First-principles data

Al2GaAs3 (No. 44), at p = 1.5 GPa by DFT (PBEsol) => cell length a 3.989 angstrom, length of lattice vector b 11.96 angstrom, c 5.634 angstrom, crystal density 4.305 g/cm³, average nearest-neighbor distance 2.440 angstrom, minimum distance from As to its nearest neighbors 2.438 angstrom
Zr2Hf2C3N (No. 166), -1% biaxial strain parallel to (0001) by r2SCAN meta-GGA => cell length a 3.254 angstrom, c 32.37 angstrom, crystal density 9.895 g/cm³, average nearest-neighbor distance 2.278 angstrom, minimum distance from N to its nearest neighbors 2.326 angstrom, longest N–X distance (X = first-shell neighbor) 2.326 angstrom
NiMo (No. 123) by r2SCAN meta-GGA => cell length a 2.622 angstrom, c 3.761 angstrom, crystal density 9.929 g/cm³, average nearest-neighbor distance 2.622 angstrom, minimum distance from Ni to its nearest neighbors 2.622 angstrom, longest Ni–X distance (X = first-shell neighbor) 2.641 angstrom
PbGe5 (No. 4), -1% biaxial strain parallel to (001) by DFT (PBEsol) => cell length a 5.987 angstrom, length of lattice vector b 6.014 angstrom, c 7.447 angstrom, crystal density 7.066 g/cm³, average nearest-neighbor distance 2.529 angstrom, minimum distance from Pb to its nearest neighbors 2.782 angstrom
Zn3S2Se (No. 156) by DFT (PBEsol) => cell length a 3.848 angstrom, c 18.97 angstrom, crystal density 4.630 g/cm³, average nearest-neighbor distance 2.340 angstrom
NbTaC (No. 156), P3m1 configuration, 40% heteroatomic pairs by DFT (PBE) => cell length a 3.127 angstrom, c 24.88 angstrom, crystal density 11.27 g/cm³, average nearest-neighbor distance 2.195 angstrom
SnGeTe2 (No. 166) by DFT (PBEsol) => cell length a 4.305 angstrom, c 21.19 angstrom, crystal density 6.540 g/cm³, average nearest-neighbor distance 3.013 angstrom
CrNaSe2 (No. 166), +2% biaxial strain parallel to (0001) by r2SCAN meta-GGA => cell length a 3.833 angstrom, c 19.95 angstrom, crystal density 4.570 g/cm³, average nearest-neighbor distance 2.684 angstrom, minimum distance from Se to its nearest neighbors 2.589 angstrom, longest Se–X distance (X = first-shell neighbor) 2.589 angstrom; vs expt.: unstrained CrNaSe2 (α-NaFeO2 type, R-3m): a = 3.708 Å (hexagonal axes)